Task: estimate the r2SCAN with HSE06 band edges result for the LaPb3/O-terminated diamond(111) interface (remark: this method failed its lab check).
Answer: n-SBH 4.16 eV and p-SBH 1.13 eV